First-principles data

| Formula | Symmetry | System | Functional | Remark | Result |
|---|---|---|---|---|---|
| C1 Sn1 | P3m1 | Sn$_{i}$[0], supercell of 30 atoms | DFT-PBEsol | - | theoretical widest gap near the Fermi level 0.230 eV; theoretical gap between filled and empty levels 0.230 eV |
| Ni2Ge3O8 | C2/m | (110) surface, 4.9 Å film | DFT (r2SCAN) | - | ionization energy 6.5 eV |
| Al8PAs3Sb4 | R3m | Sn substituting for Sb (site 1 of 4), 8.33% Sn | DFT (r2SCAN) | - | lattice constant a 4.161 Å; lattice constant c 82.50 Å; mean distance from the doped site to its 4 nearest neighbours 2.603 Å; change in volume per atom -0.028 % |
| Hg3STe2 | Imm2 | (010) surface, 6.7 Å film | PET-MAD-S 1.6 (machine-learned potential) | - | surface energy 0.2 J/m2 |
| In3Ga2Te5 | I4/mmm | (100) surface, 8.6 Å film | HSE12 | doubtful | density of states within about 0.2 eV of the Fermi level 0.231 states/eV per atom |
| monoclinic KLuW$_{2}$O$_{8}$ | - | v$_{O}$[0] (site 4 of 4), 24-atom supercell, elemental reference states | r2SCAN+D3(BJ)-ATM | - | defect formation energy 6.0 eV |
| Ir1 Li4 O4 | I4/m | - | DFT (r2SCAN) | not the ground state; doubtful: two programs disagree under PBEsol | net moment 0.3 μB/atom |
| Ir2 Ru3 Sc6 | Immm | - | r2SCAN+SOC | - | energy of formation -0.7 eV/atom |